Simulation summary

Calculations on CaF12Sb2 [P-1, #2] with r2SCAN+rVV10 shifted to the HSE06 gap yield a long-wavelength index of refraction of 1.44, a high-frequency dielectric constant ε∞ of 2.08, a real refractive index (589 nm) of 1.45, a long-wavelength Δn of 0.008, a birefringence value (Δn) at λ = 589 nm of 0.009 and a constringence of 86. With DFT (r2SCAN), we obtain for Al2Ho3Ni6 [Im-3m, #229] an ε2^inter(0.5 eV) of 90, an ε2^inter(0.75 eV) of 64, an ε2^inter(1 eV) of 35, an ε2^inter(1.25 eV) of 25, an ε2^inter(1.5 eV) of 25 and an ε2^inter(2 eV) of 30. Calculations on Al5Sr2Zn3 [Ibam, #72] with DFT (r2SCAN) yield a mean imaginary part of the interband dielectric function from 800 to 2500 nm of 19. With DFT (r2SCAN), we obtain for Au2Ga3Zr2 [Cmcm, #63] an optical reflectivity R at 450 nm of 57 %, an optical reflectivity R at 550 nm of 58 %, an optical reflectivity R at 633 nm of 58 % and an optical reflectivity R at 650 nm of 57 %. Calculations on Ag3CaF6 [Cmmm, #65] with DFT (r2SCAN) yield a theoretical minimum vertical gap between the valence and conduction bands of 0.46 eV. Calculations on Mg5Zr7 [Cm, #8] with DFT (r2SCAN) yield a N(EF) of 0.72 per eV per atom. With DFT (r2SCAN), we obtain for Mo2Ru3V4 [P-3m1, #164] a bulk modulus B0 of 260 GPa. With DFT (r2SCAN), we obtain for HfRh2Sn [I4/mmm, #139] an ε2^inter(0.5 eV) of 36, an ε2^inter(0.75 eV) of 15, an ε2^inter(1 eV) of 11, an ε2^inter(1.25 eV) of 15, an ε2^inter(1.5 eV) of 18 and an ε2^inter(2 eV) of 21. With DFT (r2SCAN), we obtain for PaSiO4 [I41/amd] a m* of holes parallel to the (001) plane of 26 m₀ and a hole effective mass along the c axis of 9.6 m₀. With r2SCAN+rVV10, we obtain for C18H26N2O14S2 [P-1, #2] a hole effective mass along [010] of 9.9 m₀. Calculations on C7H7BrSe [Pna2_1, #33] with r2SCAN+rVV10 yield an enthalpy of formation of 0.01 eV atom⁻¹. Calculations on C12H18CdN10O10P2 [P-1, #2] with r2SCAN+rVV10 yield an average Bader volume per Cd atom of 14.7 Å3, an average Bader volume per C atom of 9.4 Å3, an average Bader volume per P atom of 2.9 Å3, an average Bader volume per O atom of 17.6 Å3, an average Bader volume per N atom of 13.6 Å3 and an average Bader volume per H atom of 3.4 Å3. With DFT (r2SCAN), we obtain for Ga8MgZn6 [R-3, #148] a magnitude of CQ(Zn) of 7.90 MHz and a maximum zinc nuclear quadrupole resonance (NQR) frequency of 2.17 MHz. Calculations on Al2Au10Sr [Fmmm, #69] with DFT (r2SCAN) yield an ε2^inter(3 eV) of 6.4 and an ε2^inter(5 eV) of 4.9. With r2SCAN+U, we obtain for CoCrO6Pt [C2/c, #15] a μ0M of 0.38 T and a degree of spin polarisation at the Fermi energy of -100 %. With DFT (r2SCAN), we obtain for Ni7ZnAs2 [I4/mmm] an optical reflectivity R at 450 nm of 52 %, an optical reflectivity R at 550 nm of 60 %, an optical reflectivity R at 633 nm of 64 % and an optical reflectivity R at 650 nm of 64 %. With DFT (r2SCAN), we obtain for Ag15Pt [P-6m2, #187] a color coordinate L* of 91, an a* of 1, a CIELAB yellow-blue coordinate b* of 6 and a chroma C* of 6. Calculations on Cl6NiPt [P-31c, #163] with r2SCAN+U+rVV10 yield a m* of holes parallel to the (001) plane of 6.1 m₀ and a hole effective mass along the c axis of 5.8 m₀. With r2SCAN+rVV10, we obtain for Cl3HgNp [P-1, #2] a hull distance of 161 meV/atom, a cohesive energy (E_coh) of 3.78 eV atom⁻¹, a density of 6.06 g/cm³ and a spin-orbit-corrected formation energy per atom of -1.803 eV atom⁻¹. With r2SCAN+rVV10, we obtain for C4H5EuN2O7S [P2_1/c, #14] a stiffness matrix element C11 of 64.2 GPa, a stiffness matrix element C12 of 9.5 GPa, a stiffness matrix element C13 of 20.0 GPa, a stiffness matrix element C22 of 95.8 GPa, a stiffness matrix element C23 of 18.2 GPa and a stiffness matrix element C33 of 85.8 GPa. Calculations on Ag5Al5Y2 [Pmmm, #47] with DFT (r2SCAN) yield an average Bader volume per Y atom of 16.9 Å3, an average Bader volume per Ag atom of 23.3 Å3 and an average Bader volume per Al atom of 15.1 Å3. Calculations on CaMg14O16V [Pmmm, #47] with r2SCAN+U yield an energy separation to the next valence band of the same spin of 0.00 eV. With DFT (r2SCAN), we obtain for H8Yb3 [P-31m, #162] an absolute local spin moment on Yb including SOC of 0.49 μ_B and a spin contribution to the total magnetic moment with SOC of 0.18 μB per formula unit. Calculations on Al3Co3Si [R-3m, #166] with DFT (r2SCAN) yield a N(EF) of 0.36 per eV per atom.